[transition-state theory on r2SCAN+rVV10] Cu2O(100) with 5.6 bridging OH/nm² (model of native copper oxide), reaction Hf(OtBu)4 → Hf(OtBu)3* + OtBu* (with further changes of bonds; Hf(OtBu)4 = tetrakis(tert-butoxo)hafnium), surface cell area 1.43 nm², p = 10 Pa (remark: this method missed its lab check on sticking probabilities; crowded by its periodic images; includes a rearrangement of the surface; other bonds change too; the product can fall back, so it assumes a further step that takes 1 s; with estimated vibrations): log10 of the net rate per site in s⁻¹ at 150 °C, for this reaction in the absence of competing ones = -1.0, log10 of the net rate per site in s⁻¹ at 250 °C, for this reaction in the absence of competing ones = -4.5, log10 of the net rate per site in s⁻¹ at 350 °C, for this reaction in the absence of competing ones = -6.9, log10 of the net rate per site in s⁻¹ at 450 °C, for this reaction in the absence of competing ones = -8.6